DFT results

According to DFT-PBE, the (10-10) surface of Pb4S3Se (space group R-3m) (3.7 Å film) has a specific surface energy of 0.4 J/m^2.
At the rigid-ion Morse (force field) level, the α-aluminum oxide(0001) surface (space group No. 167) (4.4-Å-thick slab) shows a specific surface energy of 2.8 J/m^2. In experiments on Al2O3 (R-3c), the mean surface energy is 1 J/m² (from equilibrium with liquid nickel, sessile drop).
According to DFT-PBEsol, the monoclinic Ge2 O6 Ti1(001) surface (space group No. 5) (5.8-Å-thick slab) has a specific surface energy of 1.4 J/m^2.
According to DFT-PBE, the orthorhombic Ge1 Pt2 Si1(100) surface (space group No. 31) (5.4-Å-thick slab) (remark: doubtful: it includes the strain energy of another functional's geometry) has a specific surface energy of 1.2 J/m^2.
At the DFT-PBEsol level, the (10-10) surface of TaN (space group P-62m) (16.5 Å film) shows a specific surface energy of 3.0 J/m^2.
At the DFT (LDA) level, the corundum-type indium(III) oxide(0001) surface (space group No. 167) (7.3-Å-thick slab) shows a specific surface energy of 1.4 J/m^2.
At the DFT-PBEsol level, the anti-CdCl2-type caesium oxide(11-20) surface (18.6-Å-thick slab) shows a specific surface energy of 0.2 J/m^2.
At the DFT-r2SCAN level, the orthorhombic Co1 Mg1 O2(100) surface (space group No. 31) (4.9-Å-thick slab) (remark: not the ground state; doubtful: it includes the strain energy of another functional's geometry) shows a specific surface energy of 1.3 J/m^2.
According to DFT (LDA), the tetragonal strontium magnesium tungstate(100) surface (11.1-Å-thick slab) (remark: doubtful: it includes the strain energy of another functional's geometry) has a specific surface energy of 1.7 J/m^2.
At the SevenNet-0 (machine-learned potential) level, the (100) surface of WCrSi4 (space group Cmmm) (6.6 Å film) shows a specific surface energy of 1.5 J/m^2.
According to DFT-PBE, the (100) surface of GeSc2Te4 (space group I-4m2) (8.9 Å film) has a specific surface energy of 0.2 J/m^2.
According to PET-OMAD-S (machine-learned potential), the hexagonal Hf1 Mo1 N2(11-20) surface (space group No. 187) (7.4-Å-thick slab) has a specific surface energy of 1.7 J/m^2.